[HSE06 hybrid DFT] Sr3MoO6 (#148), La substitutional on Sr, site fraction 1/12: a-axis lattice constant = 9.813 Å, unit-cell parameter c = 11.43 Å, ⟨d⟩ from the doped site to its 6 NNs = 2.428 Å, atomic volume change ΔΩ/Ω0 = 0.310 %
[DFT (PBEsol)] BaIrSbO6 (#149): VRH shear modulus G = 36.72 GPa, Young's modulus E in the Hill approximation = 97.50 GPa, C11 = 191.5 GPa, C12 = 105.1 GPa, C13 = 55.08 GPa, C33 = 102.8 GPa
[HSE06+D3(BJ)] ZrTiS2Se2 (#10), 2D sheet, 2-layer-thick film: calculated Eg^dir = 0.693 eV
[r2SCAN meta-GGA] LaY5AsP5 (#1): density = 4.681 g/cc, average distance from each atom to its closest neighbor = 2.846 Å, a-axis lattice constant = 7.069 Å, length of lattice vector b = 7.070 Å, unit-cell parameter c = 7.070 Å, average bond length from As to its 6 closest atoms = 2.917 Å
[r2SCAN meta-GGA] Ag2BiO3 (#7): B0 = 109 GPa
[HSE06 hybrid DFT] CuHg2InSe4 (#8), neutral vacancy on the In sublattice, 32-atom supercell, referenced to the pure elements (remark: doubtful: it includes the strain energy of another functional's geometry): E_form = 3.9 eV
[r²SCAN+D3(BJ)] Mo5S3Se7 (Cm), neutral Mo vacancy (site 5 of 5), 45-atom cell (remark: doubtful: the moment doesn't fit the electron count, so bands are partly filled on this k-mesh): calculated largest gap near EF = 0.460 eV, calculated gap between the highest occupied and lowest unoccupied levels = 0.000 eV
[DFT (PBEsol)] Ga2AlP2As (#25): a-axis lattice constant = 3.905 Å, length of lattice vector b = 3.906 Å, unit-cell parameter c = 16.55 Å
[rVV10] Hf2TaS3Se3 (#156), neutral S on the Hf site (site 1 of 2), supercell of 36 atoms: average DOS within approximately ±0.4 eV of the Fermi level = 0.274 states/eV per atom
[TM] Ta3W2Mo2 (#2): calculated Eg = 0.0 eV
[HSE12] BaPtAuBi2, (100) film, about 10 Å thick (on the ordered crystal's own axes), with Sb for the outermost Bi: E_vac − EF = 3.8 eV
[r2SCAN meta-GGA] Pb2HfSnO6 (R3), Al substituting for Pb (site 1 of 2), 1 in 6: net μ_spin per cell = 1 Bohr magnetons, largest local magnetic moment (spin contribution) = 0.308 Bohr magnetons
[HSE06 hybrid DFT] TiRh5Zn2(100) surface (#139), 3.9 Å thick: calculated Eg = 0.0 eV
[HISS] Sc2Ag3 (#139): calculated Eg = 0.0 eV
[vdW-DF-C09] RhCo3Ni2(11-20) surface (#156), 6.3 Å thick: average DOS within approximately ±0.2 eV of the Fermi level = 1.486 states/eV per atom, degree of spin polarisation around EF = -53.27 %, largest local magnetic moment (spin contribution) = 1.913 Bohr magnetons
[SOGGA] ScHf2Zr3N6(010) surface (#12), 14.4 Å thick (remark: doubtful: it includes the strain energy of another functional's geometry): surface energy = 3.2 J m-2
[r²SCAN+SOC] Pd5Au2Cu (Pbam), neutral Pd-on-Cu antisite, 32-atom cell: average DOS within approximately ±0.4 eV of the Fermi level = 1.057 states/eV per atom
[DFT (PBEsol)] Ni3CuAl2 (#123) (remark: without LO-TO splitting): highest phonon wavenumber at q = 0 (without LO–TO splitting) = 359 cm⁻¹
[HSE06 hybrid DFT] LaPt3Al2 (#191), neutral vacancy on the Al sublattice, 36-atom supercell, referenced to the pure elements (remark: doubtful: it includes the strain energy of another functional's geometry): E_form = 2.2 eV
[HSE06 hybrid DFT] rock-salt KBr (Fm-3m), (001) surface, 16.4 Å film: calculated Eg = 5.5 eV [lab value: bulk KBr (rock salt, Fm-3m): band gap = 7.4 eV (mostly low-temperature values)]
[r2SCAN meta-GGA] Zr4N3 (#160), neutral vacancy on the N sublattice (site 1 of 3), 28-site supercell, μ_Zr at the Zr-rich limit: E_form = 0.1 eV
[DFT (PBEsol)] Zr2TaRh (P4/mmm), Hf substituting for Ta, 1 in 8: average DOS within approximately ±0.4 eV of the Fermi level = 0.901 states/eV per atom
[MACE-MPA-0 (machine-learned potential)] YAgSnPbS4 (#10): Debye temperature from elastic wave velocities = 222.9 K
[r²SCAN+rVV10] YCu2O4 (#15), Ag substitutional on Cu, site fraction 1/8: ΔE_sub = 1.4 eV